Calculated properties

1. gaseous GeHFCl, name: chlorofluorogermyl radical: binary-encounter-Bethe (BEB) theory on G0W0 levels//ωB97X-D3(BJ) (remark: not checked against measurements) electron energy at the peak of the ionization cross section 76 eV